Computed values

crystal	symmetry	case	method	remark	result
gallium zinc oxide (amorphous, 1 Ga per 1 Zn)	-	O atom (bonded to 2 Ga and 1 Zn; 3.08 Å from the defect) at an O vacancy (charge +2; the missing O was bonded to 2 Ga and 1 Zn; nearest metals Zn at 2.7 Å, Ga at 2.7 Å, Ga at 3.1 Å, Zn at 3.7 Å and Ga at 3.8 Å)	LAK on r2SCAN geometries	such values missed their lab check; a learned potential made the glass	quadrupole coupling C_Q of ¹⁷O 4.23 MHz
amorphous In-Ga oxide (In:Ga = 3:1)	-	O atom (bonded to 4 In; 2.90 Å from the defect) at interstitial H (charge +1; as a hydroxyl; nearest metals In at 2.6 Å, In at 2.6 Å, Ga at 2.8 Å, In at 2.8 Å and In at 3.2 Å)	r2SCAN meta-GGA	not checked against measurements; a learned potential made the glass; includes a lasting rearrangement of the glass; without the cell's charged background, about 0.2 eV higher per unit of positive charge; with the core hole its sign may differ	initial-state O 1s binding-energy shift (relative to its element's mean in the defect-free film) -0.11 eV; initial-state O 1s binding-energy shift (relative to the same atom without the defect) 0.11 eV
monoclinic ZrO2	P21/c	N on O's site, charge -1, at a 4-fold site of O, C1 symmetry, atom: the defect's N, with 4 Zr and 1 O as neighbours	r2SCAN meta-GGA	-	single-atom (Einstein) wavenumber (stiffest axis, with all other atoms held) 640 cm-1; single-atom (Einstein) wavenumber (middle axis, with all other atoms held) 566 cm-1; single-atom (Einstein) wavenumber (softest axis, with all other atoms held) 521 cm-1
amorphous In-Ga-Zn oxide (In:Ga:Zn = 1:3:6)	-	Zn atom (neighbours O at 1.96, 1.98, 2.01 and 2.05 Å; nearest metal Zn at 3.05 Å; 2.05 Å from the defect) at an O vacancy (charge +2; the missing O was bonded to 1 Ga and 3 Zn; nearest metals Zn at 2.1 Å, Zn at 2.4 Å, Ga at 2.5 Å, Ga at 2.9 Å and Zn at 3.2 Å)	LAK ΔSCF on r2SCAN geometries	not checked against measurements; a learned potential made the glass; the structure isn't a minimum in HSE06; includes a lasting rearrangement of the glass; without the cell's charged background, about 0.2 eV higher per unit of positive charge	core-level Zn 2p binding-energy shift (relative to its element's mean in the defect-free film) 0.05 eV
aqueous-phase reaction of HF2⁻ with the hydrogen-terminated Si10 cage that cleaves the SiH(OH)-Si bond at an edge site representing the (100) surface	-	explicit solvation by 3 further H2O, 1 mol dm⁻³ etchant, by an associative mechanism	ωB97M-V/SMD//B3LYP-D4	this method missed its lab check; the vibrations don't confirm a saddle	gas-phase electronic part of the Gibbs energy barrier at 25 °C -130.6 kJ/mol; continuum solvation part of the Gibbs energy barrier at 25 °C 122.4 kJ/mol; zero-point part of the Gibbs energy barrier at 25 °C 7.2 kJ/mol; thermal enthalpy part of the Gibbs energy barrier at 25 °C 0.3 kJ/mol; entropic (-TΔS) part of the Gibbs energy barrier at 25 °C 52.0 kJ/mol
clean (110)-oriented RuAl surface	-	Cl atom (bonded to W, and to Ru of the surface; Cl-W 2.42 Å, Cl-surface Ru 2.44 Å) of intact adsorbed WOCl4, adsorbed at a surface density of 1.00 × 10¹⁴ per cm²	PBEsol ΔSCF on r2SCAN+rVV10 geometries	not checked against measurements; at best metastable, as a reacted form is lower	core-level Cl 2p3/2 binding-energy shift (relative to Cl bonded to W in gaseous WOCl4, after adding the adsorbate-free surface's work function) -2.53 eV
the aqueous half-reaction [Pd(OH)3(H2O)3]⁺ + 2 e⁻ ⇌ [Pd(OH)3(H2O)]⁻ + 2 H2O	-	-	ωB97M-V/SMD//B3LYP-D4 with 12 explicit outer waters plus a DLPNO-CCSD(T) correction found without them	the method's mean absolute error on like measurements is 0.09 V	standard reduction potential vs SHE 1.11 V
formation of a rearranged SiCl2(OCH2CF3)⁺ ion via e⁻ + SiCl3(OCH2CF3) → SiCl2(OCH2CF3)⁺ + Cl + 2e⁻ in the gas phase	-	-	B2GP-PLYP-D3(BJ)//ωB97X-D3(BJ)	not checked against measurements	thermochemical threshold energy at 0 K 11.37 eV
CH3N(CH)CCH(a) → CH3NCCH(a) + CH(a), CoAl(110), Al/Co termination	-	-	harmonic transition-state theory on RPBE//rev-vdW-DF2	-	log10 of the forward rate constant in s⁻¹ (200 °C) 6.9; log10 of the forward rate constant in s⁻¹ (300 °C) 7.9; log10 of the forward rate constant in s⁻¹ (400 °C) 8.7; log10 of the backward rate constant in s⁻¹ (300 °C, per site at unit coverages) 6.7
Ti at the Rh Σ3 (112)[1-10] symmetric tilt GB (fcc)	-	lowest-energy site, one solute atom per 0.71 nm²	r2SCAN meta-GGA	-	shortest Ti-Rh distance from the solute 2.64 Å; Bader charge of the Ti solute 1.55 e; Voronoi volume of the Ti solute 13.5 Å³
dissociation of adsorbed SiClOCH3 into SiOCH3* and Cl* on Si-terminated NbSi2(10-12)	-	-	r2SCAN+rVV10//rev-vdW-DF2	the same calculation in rev-vdW-DF2 missed its lab check	activation barrier from the adsorbed reactant 0.52 eV
amorphous Ta2O5 with 4.7 OH/nm²	-	reaction O-H* + HfCpCl3 → O-Hf(C5H5)Cl2* + HCl (HfCpCl3 = trichloro(cyclopentadienyl)hafnium), 1.27 nm² supercell, gas pressure 10 Pa	transition-state theory on r2SCAN+rVV10	this method missed its lab check on sticking probabilities; one patch of a glass that a learned potential made; other bonds change too; the slab has a lower form; with estimated vibrations	log10 of the reverse rate constant in s⁻¹ (250 °C) 10.3; log10 of the reaction probability per collision (250 °C) 0.0